[LC-ωPBE-D3(BJ)/SMD//B3LYP-D4] aqueous cleavage of the B-O bond of B(OH)2-OSi(OH)3 (a cluster model of borosilicate glass) by HF2⁻ with NH4⁺, explicit solvation by 3 extra waters, 1 molar etchant in preassociated form, associative channel (remark: this method missed its lab check; the change with temperature is unreliable): per-bond log10 TST rate (rate in s⁻¹) for 1 M preassociated etchant at T = 80 °C = 4.4
[PBE0-D3(BJ)] gas-phase reaction NHCHCHNH → NHCHCHN + H: Δ_rH(298 K) = 369.4 kJ mol⁻¹, Δ_rS(298 K, 1 bar) = 126 J/(mol K)
[rev-vdW-DF2] Au_5 cluster on the clean α-Al2O3(0001) surface, without surface reaction (remark: the same calculation in r2SCAN+rVV10 missed its lab check; the flat form isn't level): energy of the heaped or upright form less the flat-lying form = 0.14 eV
[optB88-vdW//r2SCAN+rVV10] clean W(110), reaction thiophene → C4H4S* (with its ring open), simulation cell cross-section 1.13 nm² (remark: not checked against measurements): ΔE_rxn (separated reactants → adsorbed products) = -3.97 eV
[HSE06] ordered Hf0.5Zr0.5O2 [Cmmm, orthorhombic], gadolinium-for-hafnium substitution (Gd_Hf): minimum Gd–O interatomic distance in charge state +1 = 2.14 Å, Δr(Gd) from the lattice site, q = +1 = 0.50 Å, minimum Gd–O interatomic distance in charge state -1 = 2.23 Å, Δr(Gd) from the lattice site, q = -1 = 0.01 Å
[optB88-vdW//rev-vdW-DF2] SiCl2 on the Si-terminated (10-12) surface of NbSi2 (remark: the same calculation in rev-vdW-DF2 missed its lab check): energy of adsorption (negative = exothermic) = -2.02 eV, formation energy E_f with respect to gaseous HCl, SiH4 and H2 = -2.27 eV
[scalar-relativistic r2SCAN] an isolated pair of neutral Mn and Os atoms, lowest electronic state found, classical scattering by the repulsive part of the potential, by centre-of-mass energy (remark: not checked against measurements): cross section for momentum transfer at an energy of 100 eV = 3.91 Å², cross section for momentum transfer at an energy of 300 eV = 2.62 Å², cross section for momentum transfer at an energy of 1000 eV = 1.54 Å², cross section for momentum transfer at an energy of 3000 eV = 0.857 Å²
[RPBE//rev-vdW-DF2] Mo(C2H5)F(ads) → MoF(ads) + C2H5(ads) on Mo(110) (remark: this method puts whole depositions too far uphill): Δ_rE for separately adsorbed species = -0.03 eV